Calculated properties

rev-vdW-DF2//r2SCAN+rVV10 run on SiOCH modeled as methylated amorphous SiO2 with 2.8 Si-CH3 and 1.4 OH groups per nm², following O-H* + MoCl5 → O-MoCl4* + HCl, H2 adsorbed, 1.45 nm² cell (remark: not checked against measurements; one patch of a glass that a learned potential made; the reference surface relaxed to a lower form; the slab may have a lower form) finished: E_ads of the molecule (negative = bound) = -0.03 eV
r2SCAN+rVV10 run on clean W(110) surface, Mo(CO)6 adsorbed on a full inhibitor layer of N,N-dimethylaniline (bound by PhNMe2 → C8H10N* + ½ H2; 2.0 per nm²), 1.48 nm² cell (remark: not checked against measurements) finished: E_ads of the molecule (negative = bound) = -0.55 eV
rev-vdW-DF2//r2SCAN+rVV10 run on bare Ru(0001), hexamethyldisilazane adsorbed, 1.01 nm² cell (remark: this method missed its lab check on desorption) finished: E_ads of the molecule (negative = bound) = -0.76 eV
rev-vdW-DF2//r2SCAN+rVV10 run on amorphous Si3N4 with 4.3 NH2 and 4.3 NH per nm², Hf(NO3)4 adsorbed on a full inhibitor layer of acetic acid (bound by AcOH + NH2* → C2H3O2* + NH3; 4.3 per nm²), 1.16 nm² cell (remark: not checked against measurements; one patch of a glass that a learned potential made; the slab has a lower form) finished: E_ads of the molecule (negative = bound) = -1.10 eV